Computed values

According to r²SCAN, a Ga atom (bonded to 4 O; 2.32 Å from the defect) at an O vacancy holding two H (charge +2; as one H on metal and a hydroxyl; the missing O was bonded to 3 In and 1 Ga; nearest metals In at 2.1 Å, In at 2.2 Å, Ga at 2.3 Å, In at 2.4 Å and Ga at 3.4 Å) in amorphous InGaZnO4 (remark: such values missed their lab check; a learned potential made the glass) has a C_Q(⁷¹Ga) of -23.1 MHz and an EFG asymmetry parameter η of 0.58.

At the r²SCAN level, a Ga atom (bonded to 4 O; 3.87 Å from the defect) at interstitial H (charge -1; as H on metal; nearest metals In at 1.8 Å, In at 2.2 Å, Ga at 2.9 Å, In at 3.0 Å and Zn at 3.7 Å) in amorphous In-Ga-Zn oxide (In:Ga:Zn = 3:1:1) (remark: such values missed their lab check; a learned potential made the glass; usually not the lowest form at this charge; includes a lasting rearrangement of the glass) shows a C_Q(⁷¹Ga) of -18.1 MHz and an EFG asymmetry parameter η of 0.53.